We ran PBEsol on the band of the skeletal bend at N bonded to two C and two Ga (mixed with the skeletal bend at Ga bonded to four N; the lower in wavenumber of 2 such; one mode per cell) at the reacting site after the step Hf(NMe2)4 → Hf(NMe2)3* + NMe2* on GaN(10-10) (bare) (supercell cross-section 1.0 nm²) (remark: the product may have lower forms) and found that its harmonic wavenumber is 399 cm-1.
When a boron–vacancy defect pair (B_Al–V_N) in aluminium nitride (charge +2, Cs symmetry, local vibrational mode: the 2nd highest of 2) is calculated with HSE06 at r2SCAN's lattice, the harmonic wavenumber is 980 cm-1.
When the band of the torsion of OH bonded to Ga (one mode per cell) at the reacting site before the step O-H* + O-AlMe2* → (O)2AlMe* + CH4 (earlier: AlMe3 monomer binds at O-H and loses Me as CH4) on InGaZnO4 (amorphous, surface OH: 6.9 nm⁻²) (supercell cross-section 1.2 nm²) is calculated with PBEsol (remark: such values missed their lab check in r2SCAN+rVV10; one small patch, and a learned potential made the glass), the harmonic wavenumber is 426 cm-1.
When a silicon dopant on a gallium site (Si_Ga) in CuAu-type In0.5Ga0.5As (In and Ga in alternate (001) planes (the real alloy is mostly random), charge +1, D2d symmetry, local vibrational mode: the 2nd highest of 2) is calculated with HSE06 at r2SCAN's lattice, the harmonic wavenumber (64-site cell, one k-point) is 357 cm-1.
We ran r2SCAN on a sodium dopant on an indium site (Na_In) in bixbyite diindium trioxide (charge -2, S6 symmetry, local vibrational mode: the only one, 2-fold degenerate, in a phonon gap) (remark: its lab check passed, but had no case like this; may lie within the host's longitudinal optical band) and found that its harmonic wavenumber is 273 cm-1.
When the band of the bend of OH bonded to Si (the lower in wavenumber of 2 such; 10 modes per cell) at the reacting site before the step O-H* + HfCl4 → O-HfCl3* + HCl on 4H-SiC(0001) surface with each topmost Si atom terminated by one OH group (supercell cross-section 1.0 nm²) is calculated with r2SCAN+rVV10 (remark: an idealized termination), the harmonic wavenumber (intensity-weighted mean) is 998 cm-1 and the harmonic wavenumber with D in place of H is 754 cm-1.
We ran rev-vdW-DF2 on the band of the Si-O stretch of OH bonded to Hf and Si (one mode per cell) at the reacting site after the step O-HfBr3* + NH3 → O-HfBr2(NH2)* + HBr (earlier: HfBr4 binds at O-H and loses Br as HBr) on hydroxylated α-cristobalite SiO2(101) (single silanols, 4.9 OH/nm²) (supercell cross-section 1.6 nm²) (remark: such values missed their lab check in r2SCAN+rVV10; the product may have lower forms) and found that its harmonic wavenumber is 800 cm-1.
We ran r2SCAN on a nitrogen–oxygen defect pair (N_Ge–O_i) in germanium (at the measured lattice, charge +1, Cs symmetry, local vibrational mode: the 3rd highest of 5, shared by the defect's O and N) and found that its harmonic wavenumber is 431 cm-1, its harmonic wavenumber (64-site cell, one k-point) is 418 cm-1, its harmonic wavenumber (¹⁸O in place of ¹⁶O at the defect's O) is 423 cm-1 and its harmonic wavenumber (¹⁵N in place of ¹⁴N at the defect's N) is 426 cm-1.
We ran PBEsol on the band of the Ge-H stretch of GeH3 bonded to Si (the lower in wavenumber of 2 such; one mode per cell) at the reacting site after the step GeH4(g) → GeH3* + H* (at the two atoms of one dimer (bare Si and bare Sn)) on clean (2 × 1) Si(001) surface (supercell cross-section 2.4 nm²) (remark: the product may have lower forms) and found that its harmonic wavenumber is 2005 cm-1.
When the band of the symmetric Ru-F stretch of F bonded to three Ru (2 modes per cell) at the reacting site before the step WF4* → WF3* + F* (earlier: WF6 dissociates at its bond to F, then the fragment gives F to the face) on bare ruthenium (0001) substrate (supercell cross-section 1.0 nm²) is calculated with r2SCAN+rVV10 (remark: such values missed their lab check in r2SCAN+rVV10), the harmonic wavenumber (intensity-weighted mean) is 380 cm-1.
When the band of the Mo-F stretch of F bonded to Mo (one mode per cell) at the reacting site after the step O-H* + (O)2MoF4* → (O)3MoF3* + HF (earlier: MoF6 binds at O-H and loses F as HF, then the grafted group loses F as HF to another O-H) on hydroxylated α-Al2O3(0001), with 15.3 bridging OH per nm² (1.4 nm² cell) is calculated with PBEsol (remark: such values missed their lab check in r2SCAN+rVV10; the product may have lower forms; less sure, as it couples to atoms that were held), the harmonic wavenumber is 649 cm-1.
When the band of the Al-O stretch of O bonded to Al and two Hf (mixed with the skeletal bend at Hf bonded to C and six O; one mode per cell) at the reacting site after the step O-H* + AlMe3 → O-AlMe2* + CH4 on hydroxylated monoclinic HfO2(-111), with 2.3 terminal OH and 2.3 bridging OH per nm² (1.3 nm² cell) is calculated with r2SCAN+rVV10 (remark: such values missed their lab check in r2SCAN+rVV10; the product may have lower forms), the harmonic wavenumber is 803 cm-1 and the harmonic wavenumber with D in place of H is 807 cm-1.
When the band of the antisymmetric N-H stretch of weakly hydrogen-bonded NH2 bonded to Hf and Si (one mode per cell) at the reacting site before the step N-HfCl2(NH2)* + NH3 → N-HfCl(NH2)2* + HCl (earlier: HfCl4 binds at N-H and loses Cl as HCl, then NH3 replaces the grafted group's Cl with NH2, releasing HCl) on β-Si3N4(0001) with 6.0 NH2/nm² and 6.0 NH/nm² (supercell cross-section 1.5 nm²) is calculated with rev-vdW-DF2 (remark: such values missed their lab check in r2SCAN+rVV10), the harmonic wavenumber is 3474 cm-1.
We ran PBEsol at r2SCAN's lattice on a vacancy–hydrogen defect pair (V_Ge–H_i) in rutile germanium(IV) oxide [P4_2/mnm] (charge -3, Cs symmetry, local vibrational mode: the 2nd highest of 2, a bend or wag of H across its bond to O) and found that its harmonic wavenumber is 1162 cm-1.
When Mg on Hf's site next to N on O's site in HfZrO4 [Pc] (polar orthorhombic phase, Hf and Zr in alternate (001) planes, charge +3, at a 3-fold site of O, C1 symmetry, local vibrational mode: the highest of 3) is calculated with PBEsol at r2SCAN's lattice (remark: its lab check passed, but had no case like this), the harmonic wavenumber is 1273 cm-1.
We ran HSE06 at r2SCAN's lattice on a carbon dopant on an arsenic site (C_As) in cubic boron monoarsenide [F-43m] (charge -1, Td symmetry, local vibrational mode: the highest of 4, 3-fold degenerate) (remark: may lie within the host's longitudinal optical band) and found that its harmonic wavenumber (64-site cell, one k-point) is 747 cm-1.
We ran PBEsol on the band of the umbrella of CH3 bonded to N (mixed with the antisymmetric deformation of CH3 bonded to Mo and Si; 2 modes per cell) at the reacting site after the step SiMe3(NMe2) → SiMe3* + NMe2* on bare molybdenum (110) substrate (supercell cross-section 1.1 nm²) (remark: such values missed their lab check in r2SCAN+rVV10; the product may have lower forms) and found that its harmonic wavenumber (intensity-weighted mean) is 1375 cm-1.
We ran r2SCAN on a phosphorus–phosphorus defect pair (P_In–P_In) in indium monophosphide (charge +2, Cs symmetry, local vibrational mode: the 6th highest of 12 found about its light atoms, mostly of atoms other than the defect's P and P, in a phonon gap) (remark: its lab check passed, but had no case like this; the defect has a further local mode, which wasn't calculated; further local modes may be missing; may depend on the cell's size and k-points) and found that its harmonic wavenumber is 269 cm-1.
We ran r2SCAN on a sulfur–vacancy defect pair (S_O–V_Zn) in zinc monoxide (charge 0, Cs symmetry, further mode above the host's phonon bands: the highest of 3, largest on an O with 3 Zn as neighbours) and found that its harmonic wavenumber is 646 cm-1.
We ran HSE06 on an oxygen–vacancy defect pair (O_Se–V_W) in 2H-tungsten(IV) selenide [P6_3/mmc] (2H polytype, at the measured lattice, charge -2, C1 but nearly Cs symmetry, local vibrational mode: the highest of 3) (remark: the ground state's spin is unsure) and found that its harmonic wavenumber (72-site cell, one k-point) is 620 cm-1.
When Ga on Zr's site next to N on O's site in monoclinic ZrO2 [P21/c] (charge +3, at a 3-fold site of O, C1 symmetry, local vibrational mode: the 2nd highest of 2, mainly a stretch of O-N) is calculated with RPBE at r2SCAN's lattice (remark: its lab check passed, but had no case like this), the harmonic wavenumber is 953 cm-1.
We ran PBEsol on the band of the Au-Si stretch of Si bonded to Au and three C (mixed with the skeletal bend at Si bonded to Au and three C; one mode per cell) at the reacting site after the step SiMe3(NMe2) → SiMe3* + NMe2* on bare gold (111) substrate (supercell cross-section 1.2 nm²) (remark: such values missed their lab check in r2SCAN+rVV10; the real surface's full reconstruction is left out; the product may have lower forms) and found that its harmonic wavenumber is 292 cm-1.
When N on As's site next to Si on Ga's site in zinc-blende GaAs [F-43m] (charge -1, Cs symmetry, local vibrational mode: the 2nd highest of 5) is calculated with r2SCAN, the harmonic wavenumber is 549 cm-1, the harmonic wavenumber (64-site cell, one k-point) is 553 cm-1 and the harmonic wavenumber (¹⁵N in place of ¹⁴N at the defect's N) is 533 cm-1.
We ran rev-vdW-DF2 on the band of the umbrella of CH3 bonded to Ir (one mode per cell) at the reacting site after the step GaMe3 → GaMe2* + Me* on bare Ir(111) (1.0 nm² cell) (remark: such values missed their lab check in r2SCAN+rVV10; the product may have lower forms) and found that its harmonic wavenumber is 1168 cm-1.